formula; system; theory; remark; result
clean RuAl(110) surface; Si atom (bonded to N and 3 C) of intact adsorbed SiMe3(NMe2), θ = 1.00 nm⁻²; r²SCAN ΔSCF on r²SCAN+rVV10 geometries; not checked against measurements; initial-state part of the Si 2p3/2 shift (relative to Si bonded to N and 3 C in gaseous SiMe3(NMe2), after adding the adsorbate-free surface's work function) 1.76 eV
(2×2)-O_hcp/Ru(0001) at θ_O = 0.25; Si atom (bonded to N and 3 C) of intact adsorbed SiMe3(NEt2), θ = 0.99 nm⁻²; r²SCAN ΔSCF on r²SCAN+rVV10 geometries; not checked against measurements; initial-state part of the Si 2p3/2 shift (relative to Si bonded to N and 3 C in gaseous SiMe3(NEt2), after adding the adsorbate-free surface's work function) 1.45 eV